wurtzite ZnO [P63mc], Ag on Zn's site next to N on O's site, charge -1, spin 1/2, about C3v symmetry, nucleus: Zn with 1 N at 1.92 Å and 3 O at 1.99 to 2.02 Å, 1.92 Å from the atom with the most spin, mean of 3 alike by DD-PBE0 on HSE06 geometries → ⁶⁷Zn quadrupolar coupling constant CQ -19.5 MHz, spin density integrated over the atom's Voronoi cell 0.011 electrons
rutile SnO2 [P42/mnm], Nb on Sn's site next to Zn on Sn's site, charge 0, spin 1/2, about Cs symmetry, nucleus: Zn with 5 O at 2.00 to 2.27 Å, part of the defect, 2.27 Å from the atom with the most spin by DFT-HSE06 → ⁶⁷Zn quadrupolar coupling constant CQ 19.8 MHz, asymmetry parameter of the electric-field-gradient (EFG) tensor 0.51, spin density integrated over the atom's Voronoi cell -0.004 electrons, s-orbital spin population in the atom's PAW sphere -0.001 electrons, l = 1 component of the spin population in the atom's PAW sphere -0.002 electrons
wurtzite GaN [P63mc], Mn on Ga's site next to Zn on Ga's site, charge 0, spin 3/2, about Cs symmetry, nucleus: Zn with 4 N at 2.00 to 2.13 Å, part of the defect, 3.2 Å from the atom with the most spin by PBEsol on HSE06 geometries → ⁶⁷Zn quadrupolar coupling constant CQ 22.9 MHz, spin density integrated over the atom's Voronoi cell 0.004 electrons